[DD-PBE0 on HSE06 geometries] 4H-SiC [P63mc], Mg on Si's site next to vanadium (V, which isn't a vacancy) on Si's site, 4H polytype, charge +1, spin 1, on the hexagonal site of Si and the quasi-cubic site of Si, about Cs symmetry: total spin-up minus spin-down population of the C atoms = 1.82 electrons, total spin-up minus spin-down population of the Mg atoms = 0.10 electrons, total spin-up minus spin-down population of the Si atoms = 0.09 electrons, total spin-up minus spin-down population of the V atoms = -0.01 electrons